First-principles data

Boltzmann equation in PET-MAD, on a structure that the potential relaxed and DFT didn't run on BaLuSn2SbTeO12 in P3, #143, temperature: 300 finished: coherence (tunnelling) conductivity normalised to total κ_L at 300 K (BTE, MLIP force constants) = 3.42 %, four-phonon scattering fraction for heat-carrying phonons at 300 K (BTE, MLIP) = 4.1 %, κ-weighted median phonon MFP (MLIP, BTE, 300 K) = 27.2 nm, MLIP lattice thermal conductivity in the a direction at 300 K from the phonon BTE = 5.94 W/(m K), b-axis lattice thermal conductivity at 300 K (machine-learned interatomic potential, phonon BTE) = 5.94 W/(m K), c-axis lattice thermal conductivity at 300 K from the Boltzmann transport equation with a machine-learned potential = 2.49 W/(m K)
Boltzmann equation in PET-MAD, on a structure that the potential relaxed and DFT didn't run on CaB2O4(I), temperature: 300 finished: coherence (tunnelling) conductivity normalised to total κ_L at 300 K (BTE, MLIP force constants) = 10.50 %, four-phonon scattering fraction for heat-carrying phonons at 300 K (BTE, MLIP) = 15.9 %, κ-weighted median phonon MFP (MLIP, BTE, 300 K) = 5.1 nm, MLIP lattice thermal conductivity in the a direction at 300 K from the phonon BTE = 2.66 W/(m K), b-axis lattice thermal conductivity at 300 K (machine-learned interatomic potential, phonon BTE) = 8.39 W/(m K), c-axis lattice thermal conductivity at 300 K from the Boltzmann transport equation with a machine-learned potential = 2.12 W/(m K)